At the RPBE//r²SCAN+rVV10 level, the removal of one surface atom as Ti(g) on rearranged form of bare C54-TiSi2(001), after adsorbing 11.5 N per nm² (1.57 nm² cell) (remark: not checked against measurements; a rebuilt layer, which a real surface needn't reach; an upper bound) shows a lowest-energy removal cost among the sites examined, any ligands taken off the surface of 6.15 eV.
At the r²SCAN+rVV10 level, the removal of one surface atom as Mo(g) on molybdenum (211) surface, bare before adsorption, with 2.1 × 10¹⁴ Br atoms/cm² adsorbed (0.97 nm² cell) (remark: not checked against measurements; an upper bound; its electronic state is in doubt; r2SCAN+rVV10's magnetism here may be an artefact) shows a lowest-energy removal cost among the sites examined, any ligands taken off the surface of 7.15 eV.
At the rev-vdW-DF2//r²SCAN+rVV10 level, the removal of one surface atom as SiS(g) on initially bare 4H-SiC(11-20) after adsorption of 7.5 S per nm² (1.07 nm² cell) (remark: not checked against measurements; an upper bound) shows a lowest-energy removal cost among the sites examined, any ligands taken off the surface of 5.49 eV.
According to r²SCAN+rVV10, the removal of one surface atom as GeI(g) on clean p(2×2)-reconstructed Ge(100) surface with asymmetric (buckled) dimers after uptake of 6.3 I atoms/nm² (1.28 nm² cell) (remark: not checked against measurements; an upper bound) has a lowest-energy removal cost among the sites examined, any ligands taken off the surface of 4.21 eV.
According to r²SCAN+rVV10, the removal of one surface atom as CCl2(g) on diamond(111), with one H on each top C atom, after replacing 4.6 H per nm² by Cl (0.88 nm² cell) (remark: not checked against measurements; an upper bound) has a lowest-energy removal cost among the sites examined, any ligands taken off the surface of 10.10 eV.
At the rev-vdW-DF2//r²SCAN+rVV10 level, the removal of one surface atom as AsF3(g) on initially bare GaAs(110), after adsorbing 11.8 F per nm² (1.35 nm² cell) (remark: not checked against measurements; a rebuilt layer, which a real surface needn't reach; an upper bound) shows a lowest-energy removal cost among the sites examined, any ligands taken off the surface of 2.68 eV.
At the rev-vdW-DF2//r²SCAN+rVV10 level, the removal of one surface atom as ZrF4(g) on hydroxylated m-ZrO2(001) (7.5 bridging OH nm⁻²) after exchange of 5.6 OH nm⁻² for F (1.07 nm² cell) (remark: not checked against measurements; an upper bound) shows a lowest-energy removal cost among the sites examined, any ligands taken off the surface of 4.80 eV.
At the RPBE//r²SCAN+rVV10 level, the removal of one surface atom as NO(g) on initially bare cubic TaN(100), after replacing 10.4 N per nm² by 2 O each (0.77 nm² cell) (remark: not checked against measurements; a rebuilt layer, which a real surface needn't reach; an upper bound; r2SCAN+rVV10's magnetism here may be an artefact; the slab may be too thin; the starting surface has a lower form) shows a lowest-energy removal cost among the sites examined, any ligands taken off the surface of 7.84 eV.
According to HSE06//r²SCAN+rVV10, the removal of one surface atom as H2O(g) on clean (111) surface of Cu2O following HBr adsorption to a coverage of 9.7 molecules/nm² (1.24 nm² cell) (remark: not checked against measurements; a rebuilt layer, which a real surface needn't reach; an upper bound) has a lowest-energy removal cost among the sites examined, any ligands taken off the surface of 0.61 eV.
At the r²SCAN+rVV10 level, the removal of one surface atom as H2O(g) on initially clean α-MoO3(010) surface after adsorption of 3.1 HBr molecules per nm² (1.29 nm² cell) (remark: not checked against measurements; a rebuilt layer, which a real surface needn't reach; an upper bound; the slab may be too thin) shows a lowest-energy removal cost among the sites examined, any ligands taken off the surface of 1.49 eV.
At the HSE06//r²SCAN+rVV10 level, the removal of one surface atom as NH3(g) on 3.0 nm⁻² HCl adsorbed on β-Si3N4(10-10) with 4.5 nm⁻² NH2 and 4.5 nm⁻² NH (1.32 nm² cell) (remark: not checked against measurements; an upper bound) shows a lowest-energy removal cost among the sites examined, any ligands taken off the surface of 1.21 eV.
At the r²SCAN+rVV10 level, the removal of one surface atom as H2O(g) on fluorinated α-Al2O3(0001), with 15.3 bridging F per nm², after adsorbing 5.8 HF per nm² (1.37 nm² cell) (remark: not checked against measurements; a rebuilt layer, which a real surface needn't reach; an upper bound) shows a lowest-energy removal cost among the sites examined, any ligands taken off the surface of 1.78 eV.
At the rev-vdW-DF2//r²SCAN+rVV10 level, the removal of one surface atom as SiI2(g) on initially bare Si(100), with buckled dimers (p(2×2)), after adsorbing 1.7 I per nm² (1.18 nm² cell) (remark: not checked against measurements; an upper bound) shows a lowest-energy removal cost among the sites examined, any ligands taken off the surface of 5.06 eV.
At the RPBE//r²SCAN+rVV10 level, the removal of one surface atom as H2O(g) on fluorinated anatase TiO2(101), with 5.2 terminal F and 5.2 bridging F per nm², after adsorbing 1.7 HF per nm² (1.16 nm² cell) (remark: not checked against measurements; a rebuilt layer, which a real surface needn't reach; an upper bound) shows a lowest-energy removal cost among the sites examined, any ligands taken off the surface of 0.50 eV.
According to rev-vdW-DF2//r²SCAN+rVV10, the removal of one surface atom as SiF4(g) on structurally rearranged amorphous SiO2 carrying free OH groups after adsorbing 4.1 HF molecules per square nanometer (1.45 nm² cell) (remark: not checked against measurements; a rebuilt layer, which a real surface needn't reach; an upper bound; one patch of a glass that a learned potential made) has a lowest-energy removal cost among the sites examined, any ligands taken off the surface of 5.82 eV.
According to rev-vdW-DF2//r²SCAN+rVV10, the removal of one surface atom as IrO3(g) on iridium (111) surface, bare before adsorption, with 11.8 × 10¹⁴ O atoms/cm² adsorbed (0.76 nm² cell) (remark: not checked against measurements; a rebuilt layer, which a real surface needn't reach; an upper bound) has a lowest-energy removal cost among the sites examined, any ligands taken off the surface of 3.40 eV.